Calculated properties

At the ωB97X-D3(BJ) level, gaseous Ga(NH2)2⁺ (singlet, cation of: diamidogallium) shows a Ga-N distance (center to ligand) of 1.737 Å and a N-Ga-N angle of 180 degrees.
According to r2SCAN, the O_C-Hᵢ complex in 3C-SiC (F-43m, no. 216) (most stable geometry for each charge state) (remark: not checked against measurements) has a relaxation volume (charge +1, Fermi level at the valence band top) of 4.0 Å³, a relaxation volume (charge +1, Fermi level at the conduction band bottom) of 3.5 Å³, a slope of the formation energy with tensile biaxial strain in the (001) plane (charge +1, Fermi level at the valence band top, minimum over orientations) of -142 meV/%, a slope of the formation energy with tensile biaxial strain in the (001) plane (charge +1, Fermi level at the valence band top, maximum over orientations) of 56 meV/%, a slope of the formation energy with tensile strain under uniaxial stress along [110] (charge +1, Fermi level at the valence band top, minimum over orientations) of -75 meV/% and a slope of the formation energy with tensile strain under uniaxial stress along [110] (charge +1, Fermi level at the valence band top, maximum over orientations) of 31 meV/%.
According to RPBE on rescaled r²SCAN geometries, an unsupported nanowire of diameter 0.76 nm with its axis along [110], made of cubic Cu (Fm-3m, no. 225) (10 atoms per unit cell) has a density of states at the Fermi level of 0.351 states/(eV atom).
At the r2SCAN level, an O vacancy plus added NH near the interface between amorphous HfO₂ and the amorphous InGaZn₄O₇ beneath it (in the amorphous HfO₂, 0.2 Å away from interface 1) (remark: one site in one model; one charge is only metastable; the glass itself may hold the carrier; the passivant doesn't stay bonded at the defect; includes a wider rearrangement of the stack; the same calculation in HSE06 missed its lab check) shows a transition level above valence band of amorphous InGaZn4O7 (+4/+3) of 0.13 eV, a transition level above valence band of amorphous InGaZn4O7 (+3/+2) of 1.44 eV and a transition level above valence band of amorphous InGaZn4O7 (+2/+1) of 1.82 eV.
According to HSE06 on r²SCAN+rVV10 geometries, a slab model of the tetragonal HfO₂ (110) surface (P42/nmc, free-standing, 6 cation layers) (1 adsorbed H₂O per face per 26 Å² surface unit cell, indices based on a 3.6 × 3.6 × 5.2 Å unit cell) (remark: this method missed its lab check; it may have no barrier to the lower form; sensitive to the arrangement of H; only metastable; the k-mesh can miss a band edge) has an ionisation energy (from the bulk band edge, face with the higher vacuum level) of 8.07 eV and an ionisation energy (from the bulk band edge, face with the lower vacuum level) of 8.04 eV.
According to transition-state theory on rev-vdW-DF2//r²SCAN+rVV10, tetrakis(ethylmethylamido)hafnium adsorbed on a full inhibitor layer of 3-hexyne (bound by hexyne → C6H9* + ½ H2; 3.4 per nm²), less one molecule per cell, on W (110), bare (1.48 nm² periodic slab, gas held at 10 Pa) (remark: not checked against measurements; with estimated vibrations) has a log10 of the equilibrium fractional coverage by the intact molecule, ignoring reactions (250 °C) of -9.3.
According to rev-vdW-DF2, Zn(C2H5)(hfac) adsorbed on Ir(111) (hfac: hexafluoroacetylacetonate) (remark: this method missed its lab check on binding energies; some starts fell apart, so it may be short-lived) has a harmonic free energy of adsorption at 10 Pa (200 °C) of -0.98 eV, a harmonic free energy of adsorption at 10 Pa (300 °C) of -0.64 eV and a harmonic free energy of adsorption at 10 Pa (400 °C) of -0.30 eV.
At the rev-vdW-DF2 level, Ni(iPr-amd) adsorbed on Ni/Si-terminated NiSi(111) (iPr-amd: N,N'-diisopropylacetamidinate) (remark: this method missed its lab check) shows a formation energy (against Ni(s), CH4(g), NH3(g) and H2(g)) of 4.15 eV.
According to PBE0-D3(BJ), the gas-phase reaction BCl2(StBu) → BCl2(SH) + Me2C=CH2 (remark: not checked against measurements) has an activation enthalpy at 298 K (one step) of 202.0 kJ/mol and an activation entropy at 298 K and 1 bar (one step) of 26 J/(mol K).
According to transition-state theory on r²SCAN+rVV10, Mo(CO)6 adsorbed on a full inhibitor layer of butanethiol (bound by BuSH → C4H9S* + ½ H2; 5.9 per nm²), less one molecule per cell, on bare Mo(110) (1.54 nm² cell, gas at 10 Pa) (remark: not checked against measurements; with estimated vibrations) has a log10 of the equilibrium fractional coverage by the intact molecule, ignoring reactions (250 °C) of -8.4.
At the TASK on r²SCAN+rVV10 geometries level, an orthorhombic (Pca2_1) Hf₀.₅Zr₀.₅O₂(001) ferroelectric capacitor with Mo(110) electrodes at zero bias (film thickness 8 cation layers, ordered cations, bcc Mo constrained to the film's in-plane lattice, abrupt junctions, one domain, P vs. cubic fluorite, top interface fully Al-substituted in its last cation plane and deficient by 1/2 O per cation of that plane, P towards the substituted interface) (remark: not checked against measurements) shows a shift of the top interface's electron barrier from the stoichiometric interface's of -0.56 eV.
According to B2GP-PLYP-D3(BJ)//ωB97X-D3(BJ), the gas-phase ion-pair formation e⁻ + tBu-dad → (CH3)3CNCHCHN⁻ + tBu⁺ + e⁻ (parent molecule: 1,4-di-tert-butyl-1,4-diazabutadiene) (remark: not checked against measurements) has a thermochemical threshold energy at 0 K of 8.88 eV.
At the LAK on r²SCAN geometries level, an O atom (bonded to 1 In and 2 Ga at 1.90 to 2.17 Å) in amorphous In-Ga-Zn-O (In:Ga:Zn = 1:2:1) (sample 1, generated by quenching, no defect introduced) (remark: such values missed their lab check; a learned potential made the glass) shows a quadrupole coupling C_Q of ¹⁷O of 4.63 MHz.
At the PBE0-D3(BJ)//ωB97X-D3(BJ) level, gaseous Nb(SH)2⁻ (quintet, anion of: bis(sulfanyl)niobium) (remark: a ground state's spin is unsure) shows an electronic energy of the triplet relative to the quintet of 0.38 eV.
According to r2SCAN, an In atom (bonded to 4 O; to 5 O without the defect; 2.32 Å from the defect) at an O vacancy (charge 0; the missing O was bonded to 1 In, 1 Ga and 1 Zn; nearest metals Ga at 1.6 Å, Zn at 1.7 Å, In at 2.3 Å, In at 3.0 Å and Zn at 3.1 Å) in amorphous In-Ga-Zn oxide (In:Ga:Zn = 4:2:3) (remark: such values missed their lab check, which had only other elements; a learned potential made the glass) has a quadrupole coupling C_Q of ¹¹⁵In of 211 MHz and a field-gradient asymmetry η of 0.50.
According to r²SCAN ΔSCF on r²SCAN+rVV10 geometries, a C atom (in C2H6Al; bonded to 3 H and Al; C-Al 1.99 Å) of the adsorbed product of the step O-SiMe3* + Al2Me6 → O-Al2Me5* + SiMe4 (earlier: SiMe3(NMe2) binds at O-H and loses NMe2 as HNMe2) on hydroxylated α-Al₂O₃(0001) termination with 15.3 μ-OH/nm² (adsorbed at a surface density of 0.73 × 10¹⁴ per cm²) (remark: its lab check passed, but had no case like this; the product may have lower forms) has a core-level C 1s binding energy (from the vacuum level of the adsorbate-free surface, calibrated to one measured line) of 287.70 eV.
According to PBEsol ΔSCF on r²SCAN+rVV10 geometries, an S atom (in C7H12HfNS; bonded to H and Hf; accepting an H bond from O, donating an H bond to O) of the adsorbed product of the step O-Hf(C5H5)(NMe2)2* + H2S → O-Hf(C5H5)(NMe2)(SH)* + HNMe2 (earlier: HfCp(NMe2)3 binds at O-H and loses NMe2 as HNMe2) on silanol-terminated SiO₂ (α-cristobalite, (101) face) with 4.9 single ≡Si–OH sites per nm² (adsorbed at a surface density of 0.61 × 10¹⁴ per cm²) (remark: its lab check passed, but had no case like this; the product may have lower forms) has a core-level S 2p3/2 binding energy (from the vacuum level of the adsorbate-free surface, calibrated to one measured line) of 167.91 eV.
At the RPBE + a wind-force scattering model level, the hop of a single V impurity into an adjacent Al vacancy in cubic Al (Fm-3m, no. 225) (jump vector (0, 0.5, 0.5) in fractional coordinates, jump length 2.83 Å) (remark: the same calculation in r2SCAN missed its lab check; not relaxed in its magnetic state) shows an electron-wind coefficient K, the wind's effective charge times the resistivity (negative if pushed along the electron flow) (current along the jump) of -959 μΩ cm.
At the r²SCAN on r²SCAN+rVV10 geometries level, reacted CoCp(CO)2 (inserted into a surface Si-Si bond) on dimerized Si(100) (2×1) with a monolayer of F, one on each dimer atom (adsorbed at a surface density of 0.85 × 10¹⁴ per cm²) (remark: other products may be lower) shows a shift of the vacuum level by the adsorbate (relative to the adsorbate-free surface) of -1.08 eV.
At the r²SCAN + Boltzmann transport with a constant mean free path level, tetragonal Pd₅AlI₂ (I4/mmm, no. 139) (r²SCAN geometry) (remark: not checked against measurements; without dispersion, so weakly bound layers or chains may lie too far apart) shows a transverse orbital magnetoresistance Δρ/ρ (averaged over three axes, with field times mean free path at 100 T nm) of 1.0 %, a transverse orbital magnetoresistance Δρ/ρ (averaged over three axes, with field times mean free path at 1000 T nm) of 40 %, a longitudinal orbital magnetoresistance Δρ/ρ (averaged over three axes, with field times mean free path at 100 T nm) of 0.25 % and a longitudinal orbital magnetoresistance Δρ/ρ (averaged over three axes, with field times mean free path at 1000 T nm) of 8.1 %.
According to r2SCAN, an O atom (bonded to 1 In, 1 Ga and 1 Zn; 2.97 Å from the defect) at interstitial H (charge -1; as a hydroxyl; nearest metals Zn at 2.5 Å, Zn at 2.5 Å, Zn at 2.6 Å, Ga at 2.7 Å and In at 2.8 Å) in amorphous In-Ga-Zn-O (In:Ga:Zn = 1:1:2) (remark: such values missed their lab check; a learned potential made the glass; metals trap two of the electrons, and in HSE06 such forms are almost never as stable as charge +1; includes a lasting rearrangement of the glass) has a quadrupole coupling C_Q of ¹⁷O of 4.92 MHz and a field-gradient asymmetry η of 0.22.
At the a mean-field microkinetic model on optB88-vdW//rev-vdW-DF2 (worse than guessing on published processes) level, thermal ALD of CoSi2 on Si-terminated CoSi2(111) from CoCp(CO)2, then SiHCl3, then H2 (doses: 10 Pa for 2 s then 100 Pa for 10 s then 100 Pa for 10 s, with 5 s purges) (remark: this model missed its lab check; growth from the precursor alone may be false; the model has no sink for the precursor's carbon, so any that stays limits growth; saturation is unsure, as dense layers rebuild the surface; no growth of CoSi2, with solid C favoured; that may be false, as this functional puts deposition too far uphill; not yet steady) shows a net Co growth per cycle (100 °C) of 0.00 atoms/nm² and a net Si growth per cycle (100 °C) of 0.0088 atoms/nm².
According to PBEsol, oxygen atoms inserted at random interstitial positions in orthorhombic TiSi₂ (Cmcm, no. 63) (c = 12.1/100 per lattice site) (remark: a cell changed shape, which a film might not allow) has a density of states at the Fermi level of 0.40 states/(eV atom).
At the HSE06 level, a Ga atom (bonded to 4 O at 1.81 to 1.94 Å; 0.6 Å into the β-Ga2O3 from the interface) in a stack of a-SiO₂ on (-201)-oriented β-Ga₂O₃ (remark: one small model of the interface) shows an intrinsic-atomic-orbital (IAO) charge of Ga (ground state) of 1.19 e.
At the PBEsol level, Rh-site P impurity at the 60° dislocation (b = 1/2⟨110⟩) in cubic Rh (Fm-3m, no. 225) (b = 1/2⟨110⟩, line direction ⟨110⟩, slip plane (111), defect spacing of 8.0 Å along the line) shows a distance from P to its nearest atom (in the bulk) of 2.61 Å and a Löwdin charge of P (in the bulk) of -0.11 e.
According to ωB97M-V//r²SCAN+rVV10, the reaction HfCp(OMe)3 → Hf(C5H5)(OMe)2* + OMe* (HfCp(OMe)3 = (cyclopentadienyl)trimethoxohafnium) on non-crystalline Ta₂O₅ with 4.7 surface OH groups per square nanometer (supercell area of 1.27 nm²) (remark: not checked against measurements; one patch of a glass that a learned potential made; the slab has a lower form) has a reaction energy (from the separated reactants to the adsorbed products, with the surface annealed) of -2.37 eV.
According to HSE06 on r²SCAN+rVV10 geometries, layered hexagonal (held flat) AlN with Y on 8.33% of the cation sites, with the dopants confined to every second basal plane (stress-free, Al44Y4N48 cell) (remark: this method missed its lab check) has a calculated band gap (counting any defect levels) of 3.9 eV.
At the LAK ΔSCF on r²SCAN geometries level, an O atom (neighbours Ga at 1.83 Å (which has 4 O), Ga at 1.87 Å (4 O), In at 2.16 Å (5 O); 2.41 Å from the defect) at an O vacancy (charge +2; the missing O was bonded to 3 In and 1 Ga; nearest metals In at 2.2 Å, In at 2.3 Å, Ga at 2.3 Å, In at 2.7 Å and In at 3.4 Å) in InGaZnO₄ quenched into the amorphous state at 270 K ps⁻¹ (remark: not checked against measurements; a learned potential made the glass; the structure isn't a minimum in HSE06; without the cell's charged background, about 0.2 eV higher per unit of positive charge) shows a core-level O 1s binding-energy shift (relative to its element's mean in the defect-free film) of 1.40 eV.
According to PBEsol, Ni impurity at the (10-12) symmetric tilt boundary with [1-210] tilt axis in hexagonal close-packed Ru (one segregated atom for every 0.69 nm² of boundary) (remark: the same calculation in r2SCAN missed its lab check) has a segregation energy from a substitutional site in bulk Ru (negative if bound) (most stable site) of -0.58 eV.
According to TASK on r²SCAN geometries, β-Ga2O3 (C2/m) with Mo on 4.17% of the Ga sites (1.6×10²¹ cm⁻³) (periodic array of neutral dopants, site beside 6 O, at the undoped r2SCAN lattice, no spin-orbit coupling) (remark: not checked against measurements) has a calculated mean energy of the lowest majority-spin Mo d level in the gap (above the valence band edge) of 2.52 eV, a calculated bottom of the lowest majority-spin Mo d level in the gap (above the valence band edge) of 2.49 eV, a calculated top of the lowest majority-spin Mo d level in the gap (above the valence band edge) of 2.54 eV, a filling of the lowest majority-spin Mo d level in the gap of 100 % and a share on Mo of the lowest majority-spin Mo d level in the gap of 82 %.
At the HSE06 level, a V_O center in rutile SnO₂ (charge +1, spin 1/2, about C2v symmetry, nucleus: Sn with 6 O at 2.05 to 2.08 Å, 3.78 Å from the atom with the most spin, mean of 2 alike) (remark: the isotropic part lacks core polarization) shows an isotropic ¹¹⁹Sn hyperfine coupling a of -174 MHz and an axial ¹¹⁹Sn hyperfine coupling b (A∥ = a + 2b) of -0.15 MHz.
According to r2SCAN, substitutional hydrogen on an oxygen site, H_O, in amorphous indium gallium zinc oxide (In:Ga:Zn = 1:1:4) (charge: +1, H–Zn bond: 1.75 Å, H–In bond: 1.93 Å, nearest O to H: 2.81 Å) (remark: a learned potential made the glass; this method's wavenumbers just missed their lab check) has a highest harmonic wavenumber of H of 1402 cm-1 and a Bader charge of H of -0.45 e.